Calculated properties

We ran r2SCAN on Cu$_3$PSe$_4$ (copper selenophosphate) [P-43m] (remark: without LO-TO splitting) and found that its highest zone-center phonon is 319 cm-1.